In the lab, LaRhO3 (Pnma) shows a band gap of 1.35 eV. According to G0W0 with the Bethe-Salpeter equation (from r2SCAN), lanthanum rhodate [Pnma] has a calculated optical gap by G0W0 and the Bethe-Salpeter equation of 1.48 eV, an energy of the lowest direct exciton by G0W0 and the Bethe-Salpeter equation of 1.48 eV and a calculated binding energy of the exciton that the optical gap counts of 0.16 eV.
At the DFT (r2SCAN) level, Li2Mg3Al2Te2Se5 [P-3m1] shows a formation energy of -1.15 eV/atom.
According to r2SCAN+rVV10, LiZn3InS5 [I-4] has a net magnetic moment of 0.00 μB/atom.
According to r2SCAN+rVV10, Sr(NO3)2 [P21/m] (no spin) has a calculated least direct gap of 3.80 eV.
At the G0W0 from r2SCAN, before the exciton level, Hf5Sn7O24 [Pmmm] shows a calculated band gap by G0W0, before the exciton of 4.40 eV.
According to BEEF-vdW, H(i) in Ca6MgCu22 [Fm-3m] has a change of the cell's net moment with one H atom added of 0.00 μB.
At the hybrid DFT (HSE06) level, Ac4Ga2AsN5 [C2/c] shows a calculated band gap of 1.62 eV.
According to r2SCAN+rVV10, Y6ZrN6F2 [R-3m] has a volume of 13.9 Å³/atom.
At the DFT (LDA) level, LaSbTe [P4/nmm] shows a shear modulus of 33 GPa and a Young's modulus of 85 GPa.
At the DFT (r2SCAN) level, LaB2C2 [P4/mbm] shows a density of 5.27 g/cm³, an energy above competing phases of -87 meV/atom, a cohesive energy of 6.83 eV/atom and a states at Fermi level of 0.18 per eV per atom.
At the DFT (r2SCAN) level, the (20-1) face of Sc7HfV7O28(CO4) [Cm] shows a surface energy of 0.58 J/m2.
According to DFT (r2SCAN), the (01-11) face of niobium subcarbide [P-3m1] has a work function of 4.33 eV.